DFT results

Compound; System; Functional; Remark; Transition level above valence band (+1/0) [eV]; Transition level below conduction band (+1/0) [eV]; Transition level above valence band (0/-1) [eV]; Transition level below conduction band (0/-1) [eV]; Transition level above valence band (+1/-1) [eV]; Transition level below conduction band (+1/-1) [eV]
a-Hf0.1667Si0.1667O0.6667; As substituting for O, mean over sites; hybrid DFT (HSE06); "this method failed its lab check; a learned potential made the glass"; 3.30; 2.64; 3.78; 2.16; 3.54; 2.40